First-principles data

Within DFT-r2SCAN, tetragonal Sc2CuAg (space group P4/mmm) is found to have a shear modulus G of 38.4 GPa, an elastic modulus (E) of 101 GPa, a Poisson ratio (ν) of 0.32, a density ρ of 5.86 g/cm^3, a B of 92.2 GPa and an AU of 0.43.
Within DFT-r2SCAN, cubic HfTaMnFe (space group F-43m) is found to have a shear modulus G of 110 GPa, an elastic modulus (E) of 282 GPa, a Poisson ratio (ν) of 0.28, a density ρ of 13.4 g/cm^3, a B of 216 GPa and an AU of 0.56.